Relaxed structures from a DFT study of a free-standing (001) film of 6 cation layers cut from polar orthorhombic (Pca21) ZrO2; polar axis c, 1×2 cell, with 2 × (OH⁻ added on the positive face and H⁺ added on the negative face), doped with 1 Sn for Zr per 53 Å² cell

They can include metastable forms, forms that only their symmetry keeps from distorting, and reference structures, such as a clean host or a free molecule. Many lattices were held, and may come from another functional. Learned potentials proposed many of the starting structures, and made any amorphous part.

A film (4 H, 50 O, 1 Sn and 23 Zr atoms), relaxed in r2SCAN+rVV10:
78
Lattice="5.0622 0 0 0 10.5463 0 0 0 30.6" pbc="T T F"
H 1.547 1.968 7.012
O 2.161 1.324 7.395
H 3.476 4.824 7.419
O 2.718 4.2 7.456
O 4.686 6.046 8.093
O 0.605 8.682 8.174
O 0.286 3.255 8.309
O 4.411 0.615 8.682
Zr 3.558 2.483 8.705
Zr 1.187 4.962 8.756
Zr 1.182 10.516 8.786
Zr 4.083 7.773 8.907
O 2.385 6.559 9.765
O 2.788 9.24 9.781
O 2.196 1.345 10.019
O 2.696 3.894 10.01
O 0.402 4.676 10.697
O 4.74 7.273 10.7
O 0.466 9.891 10.748
O 4.552 2.122 10.828
Zr 3.737 0.258 11.144
Zr 3.65 5.407 11.233
Zr 1.522 8.126 11.176
Zr 1.319 2.816 11.323
O 2.368 6.671 12.431
O 2.841 9.297 12.414
O 2.337 1.375 12.514
O 2.736 4.048 12.532
O 4.707 0.658 13.135
O 4.688 5.919 13.111
O 0.505 8.54 13.129
O 0.432 3.315 13.235
Zr 3.804 7.742 13.727
Zr 1.389 10.364 13.728
Zr 3.73 2.445 13.763
Zr 1.361 5.129 13.805
O 2.364 1.227 15.035
O 2.408 6.511 15.006
O 2.819 9.144 15.034
O 2.778 3.874 15.054
O 4.716 1.956 15.629
O 4.778 7.19 15.563
O 0.44 9.872 15.61
O 0.439 4.62 15.726
Zr 3.761 0.158 16.274
Zr 1.393 2.79 16.288
Zr 3.733 5.462 16.315
Zr 1.409 8.058 16.254
O 2.386 1.409 17.562
O 2.777 4.037 17.578
O 2.376 6.694 17.568
O 2.801 9.327 17.702
O 0.381 8.539 17.986
O 4.785 0.756 18.062
O 0.4 3.327 18.199
O 4.693 6.022 18.237
Zr 3.752 2.438 18.8
Zr 1.357 5.144 18.781
Zr 1.327 10.331 18.788
Zr 3.789 7.812 18.997
O 2.68 3.823 20.047
O 2.376 1.194 20.089
O 2.32 6.414 20.091
O 4.928 9.538 20.089
O 2.43 9.148 20.481
O 4.781 1.768 20.831
O 0.215 4.421 20.832
O 4.642 7.07 20.866
Sn 3.74 0.092 21.331
Zr 1.479 2.798 21.341
Zr 3.471 5.301 21.359
Zr 0.928 8.278 21.608
O 2.382 1.054 22.601
O 2.519 4.014 22.58
O 4.862 9.539 22.639
O 2.225 6.942 22.683
H 2.636 1.15 23.525
H 2.102 6.644 23.588

A film (4 H, 50 O, 1 Sn and 23 Zr atoms), relaxed in r2SCAN+rVV10:
78
Lattice="5.0622 0 0 0 10.5463 0 0 0 30.6" pbc="T T F"
H 1.549 1.955 7
O 2.165 1.31 7.379
O 2.724 4.185 7.441
H 3.482 4.809 7.403
O 4.692 6.03 8.079
O 0.612 8.665 8.161
O 0.292 3.239 8.294
O 4.417 0.599 8.666
Zr 3.564 2.467 8.689
Zr 1.193 4.946 8.741
Zr 1.188 10.5 8.771
Zr 4.088 7.758 8.892
O 2.39 6.544 9.749
O 2.794 9.225 9.767
O 2.202 1.328 10.003
O 2.701 3.878 9.994
O 0.408 4.661 10.682
O 4.745 7.258 10.685
O 0.471 9.877 10.733
O 4.557 2.106 10.812
Zr 3.742 0.243 11.13
Zr 3.655 5.392 11.217
Zr 1.526 8.112 11.161
Zr 1.324 2.801 11.307
O 2.372 6.657 12.414
O 2.845 9.282 12.401
O 2.342 1.36 12.498
O 2.741 4.033 12.515
O 4.711 0.644 13.119
O 4.692 5.905 13.097
O 0.509 8.526 13.113
O 0.437 3.3 13.218
Zr 3.734 2.431 13.746
Zr 3.807 7.728 13.712
Zr 1.392 10.35 13.713
Zr 1.367 5.115 13.787
O 2.369 1.212 15.018
O 2.783 3.86 15.036
O 2.412 6.498 14.988
O 2.824 9.13 15.025
O 4.784 7.178 15.547
O 4.719 1.941 15.613
O 0.443 9.859 15.593
O 0.444 4.605 15.704
Zr 1.41 8.048 16.244
Zr 3.766 0.143 16.26
Zr 1.395 2.777 16.268
Zr 3.739 5.45 16.294
O 2.394 1.394 17.541
O 2.389 6.686 17.546
O 2.782 4.024 17.559
O 2.808 9.321 17.704
O 4.793 0.744 18.048
O 0.387 8.537 17.975
O 0.403 3.313 18.176
O 4.71 6.014 18.21
Zr 3.75 2.424 18.776
Zr 1.368 5.128 18.765
Zr 1.333 10.333 18.787
Zr 3.796 7.796 18.97
O 2.721 3.81 20.03
O 2.373 6.385 20.049
O 2.35 1.213 20.08
O 4.918 9.556 20.091
O 2.427 9.144 20.486
O 4.783 1.745 20.83
O 0.249 4.413 20.781
O 4.658 7.069 20.852
Zr 1.501 2.802 21.324
Zr 3.523 5.295 21.315
Zr 3.769 0.105 21.415
Sn 0.932 8.318 21.552
O 2.526 4.083 22.549
O 2.313 1.183 22.648
O 2.182 7.098 22.623
O 4.93 9.576 22.681
H 1.829 6.821 23.476
H 2.358 1.311 23.6

A film (4 H, 50 O, 1 Sn and 23 Zr atoms), relaxed in r2SCAN+rVV10:
78
Lattice="5.0622 0 0 0 10.5463 0 0 0 30.6" pbc="T T F"
H 1.541 1.975 6.992
O 2.154 1.332 7.379
O 2.709 4.208 7.441
H 3.466 4.832 7.402
O 4.677 6.053 8.077
O 0.594 8.692 8.158
O 0.277 3.263 8.295
O 4.402 0.624 8.673
Zr 3.549 2.492 8.69
Zr 1.178 4.971 8.742
Zr 1.174 10.524 8.772
Zr 4.073 7.781 8.891
O 2.376 6.567 9.751
O 2.779 9.248 9.765
O 2.187 1.354 10.003
O 2.687 3.903 9.995
O 0.394 4.685 10.683
O 4.732 7.282 10.684
O 0.459 9.899 10.735
O 4.543 2.132 10.816
Zr 3.73 0.267 11.128
Zr 3.641 5.415 11.219
Zr 1.514 8.135 11.163
Zr 1.311 2.825 11.31
O 2.36 6.68 12.418
O 2.834 9.305 12.399
O 2.329 1.383 12.497
O 2.728 4.056 12.517
O 4.699 0.667 13.121
O 4.681 5.928 13.097
O 0.497 8.548 13.114
O 0.425 3.323 13.223
Zr 3.721 2.453 13.748
Zr 3.797 7.751 13.714
Zr 1.381 10.373 13.712
Zr 1.353 5.138 13.791
O 2.357 1.235 15.015
O 2.77 3.883 15.039
O 2.4 6.52 14.995
O 2.813 9.153 15.019
O 4.707 1.964 15.614
O 4.77 7.199 15.553
O 0.434 9.879 15.596
O 0.429 4.63 15.711
Zr 1.404 8.066 16.242
Zr 3.755 0.166 16.258
Zr 1.382 2.801 16.271
Zr 3.724 5.471 16.305
O 2.38 1.417 17.534
O 2.768 4.043 17.564
O 2.367 6.701 17.562
O 2.793 9.337 17.686
O 0.377 8.546 17.975
O 4.781 0.766 18.053
O 0.393 3.332 18.185
O 4.681 6.026 18.234
Zr 3.733 2.447 18.775
Zr 1.345 5.146 18.78
Zr 1.324 10.345 18.778
Zr 3.784 7.827 18.98
O 2.678 3.829 20.03
O 2.395 1.208 20.052
O 2.286 6.431 20.103
O 4.926 9.539 20.077
O 2.45 9.148 20.456
O 0.222 4.415 20.814
O 4.775 1.768 20.89
O 4.623 7.073 20.853
Zr 1.493 2.781 21.344
Zr 3.475 5.289 21.342
Sn 3.757 0.086 21.353
Zr 0.979 8.222 21.554
O 2.335 0.961 22.619
O 2.539 3.998 22.555
O 5.054 9.6 22.608
O 2.262 6.935 22.681
H 1.635 0.341 22.902
H 2.171 6.696 23.608

A film (4 H, 50 O, 1 Sn and 23 Zr atoms), relaxed in r2SCAN+rVV10:
78
Lattice="5.0622 0 0 0 10.5463 0 0 0 30.6" pbc="T T F"
H 1.595 1.992 7.006
O 2.204 1.35 7.402
H 3.513 4.851 7.413
O 2.756 4.226 7.464
O 4.738 6.076 8.046
O 0.628 8.729 8.162
O 0.325 3.277 8.321
O 4.441 0.652 8.72
Zr 3.591 2.52 8.717
Zr 1.214 0.003 8.795
Zr 1.219 4.997 8.752
Zr 4.117 7.789 8.882
O 2.431 6.581 9.739
O 2.824 9.266 9.771
O 2.221 1.387 10.025
O 2.734 3.93 10.026
O 0.429 4.707 10.682
O 4.801 7.293 10.658
O 0.509 9.934 10.764
O 4.569 2.165 10.859
Zr 3.77 0.286 11.137
Zr 3.687 5.435 11.245
Zr 1.568 8.147 11.161
Zr 1.342 2.862 11.32
O 2.506 6.773 12.384
O 2.866 9.356 12.413
O 2.348 1.412 12.519
O 2.712 4.115 12.564
O 4.717 0.681 13.148
O 4.773 5.945 13.126
O 0.531 8.554 13.119
O 0.423 3.322 13.25
Zr 3.833 7.765 13.718
Zr 1.404 10.375 13.706
Zr 3.726 2.443 13.77
Sn 1.33 5.056 13.904
O 2.355 1.216 15.047
O 2.354 6.485 14.951
O 2.805 9.134 15.033
O 2.744 3.863 15.073
O 4.716 7.187 15.595
O 0.422 9.862 15.594
O 4.693 1.952 15.652
O 0.414 4.606 15.79
Zr 1.372 8.054 16.236
Zr 3.752 0.134 16.278
Zr 1.373 2.749 16.321
Zr 3.697 5.455 16.323
O 2.376 1.381 17.574
O 2.763 4.013 17.591
O 2.346 6.68 17.552
O 2.775 9.308 17.696
O 0.347 8.536 17.975
O 4.77 0.732 18.079
O 0.387 3.297 18.23
O 4.657 6.002 18.253
Zr 3.727 2.416 18.82
Zr 1.33 5.125 18.784
Zr 1.33 10.323 18.805
Zr 3.764 7.795 18.98
O 2.331 1.206 20.1
O 2.664 3.82 20.055
O 2.263 6.414 20.094
O 4.954 9.515 20.123
O 2.445 9.143 20.456
O 4.759 1.711 20.838
O 0.187 4.397 20.856
O 4.603 7.052 20.851
Zr 3.768 0.054 21.399
Zr 1.464 2.781 21.352
Zr 3.443 5.291 21.363
Zr 0.934 8.231 21.557
O 2.284 1.11 22.645
O 2.505 4.011 22.586
O 2.245 6.932 22.667
O 4.902 9.467 22.663
H 2.357 1.246 23.594
H 2.14 6.686 23.591

A film (4 H, 50 O, 1 Sn and 23 Zr atoms), relaxed in r2SCAN+rVV10:
78
Lattice="5.0622 0 0 0 10.5463 0 0 0 30.6" pbc="T T F"
H 1.579 1.962 7.001
O 2.197 1.317 7.376
O 2.761 4.191 7.446
H 3.518 4.815 7.41
O 4.724 6.036 8.086
O 0.652 8.662 8.161
O 0.326 3.247 8.287
O 4.453 0.599 8.639
Zr 3.601 2.467 8.686
Zr 1.226 4.951 8.743
Zr 1.222 10.502 8.763
Zr 4.126 7.765 8.899
O 2.424 6.547 9.756
O 2.829 9.228 9.771
O 2.238 1.327 10
O 2.734 3.879 9.999
O 0.44 4.664 10.684
O 4.778 7.259 10.694
O 0.499 9.874 10.724
O 4.598 2.103 10.784
Zr 3.776 0.246 11.13
Zr 3.686 5.393 11.219
Zr 1.559 8.116 11.165
Zr 1.355 2.8 11.303
O 2.401 6.657 12.421
O 2.875 9.289 12.405
O 2.382 1.372 12.496
O 2.778 4.034 12.528
O 4.756 0.656 13.103
O 4.719 5.904 13.107
O 0.538 8.53 13.121
O 0.456 3.306 13.2
Zr 3.838 7.729 13.712
Zr 1.433 10.365 13.716
Zr 3.766 2.434 13.757
Zr 1.391 5.102 13.785
O 2.455 1.181 15.007
O 2.428 6.49 15
O 2.854 9.114 15.026
O 2.771 3.834 15.06
O 4.786 1.937 15.631
O 4.801 7.167 15.558
O 0.472 9.86 15.588
O 0.444 4.601 15.715
Zr 1.425 8.057 16.235
Zr 3.799 0.142 16.258
Sn 1.387 2.828 16.333
Zr 3.743 5.457 16.305
O 2.356 1.425 17.509
O 2.757 4.036 17.571
O 2.38 6.701 17.573
O 2.791 9.336 17.682
O 0.359 8.557 17.957
O 4.742 0.744 18.089
O 0.387 3.33 18.212
O 4.683 6.016 18.233
Zr 3.733 2.439 18.792
Zr 1.351 5.162 18.793
Zr 1.339 10.353 18.774
Zr 3.784 7.822 18.965
O 2.697 3.849 20.04
O 2.35 1.23 20.064
O 2.282 6.443 20.109
O 4.988 9.54 20.108
O 2.474 9.167 20.429
O 4.78 1.738 20.83
O 0.219 4.426 20.839
O 4.633 7.074 20.83
Zr 1.49 2.802 21.33
Zr 3.797 0.073 21.378
Zr 3.471 5.313 21.359
Zr 0.966 8.251 21.535
O 2.302 1.127 22.615
O 2.53 4.027 22.57
O 4.926 9.485 22.642
O 2.278 6.965 22.663
H 2.373 1.263 23.564
H 2.198 6.761 23.599

A film (4 H, 50 O, 1 Sn and 23 Zr atoms), relaxed in r2SCAN+rVV10:
78
Lattice="5.0622 0 0 0 10.5463 0 0 0 30.6" pbc="T T F"
H 1.526 1.98 7.006
O 2.139 1.337 7.392
H 3.452 4.833 7.42
O 2.694 4.21 7.459
O 4.662 6.051 8.085
O 0.58 8.693 8.153
O 0.265 3.264 8.322
O 4.39 0.626 8.672
Zr 3.535 2.49 8.707
Zr 1.163 4.972 8.759
Zr 1.159 10.523 8.779
Zr 4.063 7.784 8.894
O 2.361 6.566 9.774
O 2.763 9.243 9.773
O 2.175 1.349 10.017
O 2.675 3.904 10.012
O 0.382 4.686 10.705
O 4.729 7.273 10.675
O 0.439 9.894 10.733
O 4.53 2.124 10.836
Zr 3.712 0.253 11.145
Zr 3.629 5.426 11.23
Zr 1.496 8.128 11.175
Zr 1.298 2.824 11.318
O 2.372 6.697 12.447
O 2.79 9.314 12.409
O 2.312 1.387 12.513
O 2.717 4.058 12.532
O 4.687 0.663 13.136
O 4.681 5.938 13.113
O 0.459 8.556 13.128
O 0.412 3.331 13.235
Zr 3.716 2.443 13.749
Zr 1.371 10.363 13.717
Zr 1.352 5.133 13.804
Sn 3.807 7.72 13.779
O 2.372 1.217 15.032
O 2.427 6.514 15.002
O 2.85 9.124 14.995
O 2.781 3.868 15.056
O 4.725 1.95 15.625
O 4.794 7.176 15.582
O 0.478 9.868 15.622
O 0.454 4.616 15.735
Zr 3.786 0.152 16.259
Zr 1.401 2.776 16.287
Zr 3.74 5.434 16.32
Zr 1.418 8.051 16.258
O 2.408 1.391 17.552
O 2.782 4.018 17.582
O 2.386 6.679 17.572
O 2.817 9.315 17.675
O 0.392 8.529 17.992
O 4.8 0.735 18.066
O 0.407 3.31 18.2
O 4.697 5.998 18.236
Zr 3.756 2.419 18.801
Zr 1.362 5.125 18.791
Zr 1.368 10.333 18.786
Zr 3.795 7.793 18.972
O 2.707 3.821 20.048
O 2.366 1.208 20.087
O 2.303 6.415 20.102
O 5.003 9.535 20.12
O 2.492 9.143 20.436
O 4.794 1.722 20.832
O 0.232 4.405 20.838
O 4.647 7.057 20.835
Zr 1.505 2.781 21.344
Zr 3.81 0.058 21.388
Zr 3.485 5.293 21.359
Zr 0.976 8.238 21.542
O 2.317 1.11 22.633
O 2.545 4.012 22.578
O 2.288 6.944 22.661
O 4.938 9.466 22.654
H 2.386 1.244 23.582
H 2.204 6.731 23.594

A film (4 H, 50 O, 1 Sn and 23 Zr atoms), relaxed in r2SCAN+rVV10:
78
Lattice="5.0622 0 0 0 10.5463 0 0 0 30.7" pbc="T T F"
H 1.577 1.906 7.017
O 2.159 1.292 7.486
O 2.683 4.2 7.536
H 3.433 4.833 7.498
O 4.654 6.052 8.233
O 0.412 8.731 8.235
O 0.249 3.267 8.409
Zr 3.514 2.497 8.802
Zr 1.157 4.959 8.849
O 4.403 0.661 8.883
Zr 1.144 10.485 8.865
Sn 3.991 7.737 9.063
O 2.367 6.594 9.837
O 2.775 9.212 9.815
O 2.165 1.348 10.105
O 2.682 3.914 10.098
O 0.416 4.689 10.807
O 4.693 7.282 10.899
O 0.49 9.894 10.854
O 4.52 2.161 10.986
Zr 3.748 0.274 11.223
Zr 3.661 5.397 11.349
Zr 1.478 8.113 11.307
Zr 1.318 2.812 11.426
O 2.345 6.648 12.529
O 2.841 9.296 12.486
O 2.339 1.366 12.601
O 2.739 4.035 12.628
O 4.71 0.646 13.225
O 4.674 5.895 13.232
O 0.449 3.305 13.347
O 0.518 8.533 13.251
Zr 3.739 2.437 13.846
Zr 3.8 7.736 13.811
Zr 1.403 10.368 13.819
Zr 1.367 5.123 13.908
O 2.378 1.226 15.121
O 2.79 3.873 15.144
O 2.412 6.514 15.099
O 2.834 9.144 15.114
O 4.727 1.954 15.72
O 4.78 7.192 15.653
O 0.459 9.878 15.703
O 0.453 4.621 15.83
Zr 1.411 8.063 16.342
Zr 3.779 0.155 16.363
Zr 1.403 2.788 16.379
Zr 3.741 5.461 16.403
O 2.403 1.404 17.644
O 2.784 4.034 17.667
O 2.387 6.697 17.661
O 2.807 9.326 17.779
O 0.378 8.546 18.07
O 4.794 0.745 18.165
O 0.409 3.319 18.292
O 4.699 6.014 18.322
Zr 3.755 2.433 18.891
Zr 1.362 5.137 18.875
Zr 1.361 10.343 18.885
Zr 3.791 7.804 19.064
O 2.703 3.832 20.135
O 2.365 1.219 20.178
O 2.3 6.424 20.19
O 4.996 9.536 20.21
O 2.485 9.154 20.534
O 4.794 1.727 20.922
O 0.227 4.411 20.926
O 4.643 7.064 20.927
Zr 1.502 2.791 21.432
Zr 3.482 5.302 21.446
Zr 3.806 0.066 21.48
Zr 0.971 8.244 21.636
O 2.315 1.12 22.724
O 2.543 4.021 22.665
O 4.934 9.474 22.746
O 2.283 6.948 22.752
H 2.384 1.255 23.673
H 2.195 6.726 23.683

A film (4 H, 50 O, 1 Sn and 23 Zr atoms), relaxed in r2SCAN+rVV10:
78
Lattice="5.0622 0 0 0 10.5463 0 0 0 30.5" pbc="T T F"
H 1.424 1.756 7.013
O 2.711 4.166 7.343
H 3.469 4.782 7.27
O 2.12 1.169 7.351
O 4.702 6.067 7.975
O 0.571 8.744 8.094
O 0.284 3.247 8.222
Zr 3.562 2.47 8.624
Zr 1.19 4.958 8.646
O 4.397 0.64 8.69
Zr 4.064 7.781 8.779
Sn 1.198 10.503 8.799
O 2.373 6.567 9.657
O 2.759 9.264 9.661
O 2.159 1.362 9.93
O 2.686 3.904 9.909
O 0.394 4.698 10.587
O 4.713 7.296 10.586
O 0.472 9.9 10.725
O 4.51 2.165 10.784
Zr 3.736 0.275 11.055
Zr 3.639 5.415 11.129
Zr 1.503 8.112 11.087
Zr 1.297 2.839 11.234
O 2.357 6.673 12.332
O 2.842 9.293 12.304
O 2.319 1.384 12.413
O 2.718 4.061 12.431
O 4.677 5.927 13.001
O 0.506 8.53 13.042
O 4.685 0.663 13.055
O 0.423 3.326 13.148
Zr 3.793 7.751 13.629
Zr 1.38 10.369 13.614
Zr 3.714 2.455 13.658
Zr 1.347 5.142 13.71
O 2.348 1.237 14.926
O 2.397 6.524 14.906
O 2.809 9.157 14.924
O 2.767 3.885 14.95
O 4.698 1.972 15.532
O 4.765 7.197 15.461
O 0.431 9.883 15.498
O 0.429 4.632 15.626
Zr 1.393 8.076 16.149
Zr 3.755 0.17 16.163
Zr 1.379 2.8 16.182
Zr 3.719 5.469 16.213
O 2.379 1.416 17.448
O 2.758 4.045 17.473
O 2.365 6.709 17.468
O 2.784 9.339 17.582
O 0.356 8.559 17.872
O 4.772 0.756 17.967
O 0.384 3.333 18.094
O 4.676 6.026 18.129
Zr 3.733 2.443 18.694
Zr 1.339 5.148 18.682
Zr 1.339 10.356 18.688
Zr 3.769 7.818 18.868
O 2.683 3.844 19.938
O 2.345 1.231 19.981
O 2.276 6.438 19.996
O 4.975 9.548 20.013
O 2.464 9.167 20.337
O 4.773 1.738 20.723
O 0.207 4.424 20.728
O 4.622 7.076 20.73
Zr 1.481 2.803 21.234
Zr 3.461 5.315 21.249
Zr 3.786 0.078 21.284
Zr 0.952 8.255 21.438
O 2.296 1.133 22.526
O 2.521 4.034 22.468
O 4.916 9.486 22.548
O 2.265 6.962 22.556
H 2.361 1.265 23.476
H 2.175 6.74 23.487

A film (4 H, 50 O, 1 Sn and 23 Zr atoms), relaxed in r2SCAN+rVV10:
78
Lattice="5.0622 0 0 0 10.5463 0 0 0 30.5" pbc="T T F"
H 1.541 2.013 6.998
O 2.175 1.351 7.32
O 2.693 4.302 7.388
H 3.465 4.911 7.396
O 4.762 6.022 8.035
O 0.597 8.694 8.087
O 0.293 3.257 8.226
O 4.425 0.614 8.623
Zr 3.601 2.488 8.628
Sn 1.25 4.96 8.727
Zr 1.205 10.521 8.7
Zr 4.097 7.742 8.784
O 2.366 6.53 9.634
O 2.793 9.221 9.683
O 2.204 1.338 9.942
O 2.703 3.894 9.924
O 4.72 7.277 10.601
O 0.423 4.683 10.65
O 0.484 9.897 10.671
O 4.546 2.127 10.757
Zr 3.743 0.245 11.053
Zr 1.511 8.123 11.078
Zr 1.323 2.799 11.241
Zr 3.671 5.396 11.161
O 2.371 6.668 12.328
O 2.841 9.288 12.319
O 2.341 1.365 12.43
O 2.75 4.034 12.446
O 4.708 0.65 13.047
O 4.685 5.913 13.033
O 0.504 8.53 13.032
O 0.441 3.302 13.154
Zr 3.8 7.741 13.637
Zr 1.392 10.356 13.634
Zr 3.734 2.434 13.675
Zr 1.367 5.12 13.709
O 2.366 1.219 14.945
O 2.402 6.506 14.912
O 2.817 9.138 14.94
O 2.779 3.868 14.963
O 4.717 1.949 15.545
O 4.77 7.187 15.476
O 0.438 9.864 15.51
O 0.439 4.614 15.632
Zr 3.767 0.15 16.185
Zr 1.393 2.786 16.197
Zr 3.732 5.454 16.219
Zr 1.401 8.056 16.164
O 2.391 1.401 17.467
O 2.772 4.031 17.487
O 2.377 6.692 17.48
O 2.795 9.323 17.601
O 0.367 8.544 17.889
O 4.784 0.74 17.986
O 0.396 3.318 18.108
O 4.69 6.01 18.14
Zr 3.745 2.429 18.711
Zr 1.352 5.133 18.696
Zr 1.351 10.34 18.708
Zr 3.782 7.799 18.883
O 2.356 1.215 19.999
O 2.693 3.827 19.955
O 2.29 6.421 20.01
O 4.985 9.531 20.031
O 2.474 9.151 20.356
O 4.785 1.721 20.742
O 0.218 4.406 20.746
O 4.634 7.058 20.745
Zr 3.796 0.062 21.301
Zr 1.492 2.786 21.252
Zr 3.472 5.297 21.267
Zr 0.961 8.239 21.456
O 2.306 1.115 22.545
O 2.533 4.016 22.486
O 2.274 6.943 22.571
O 4.925 9.469 22.566
H 2.375 1.25 23.494
H 2.186 6.721 23.502
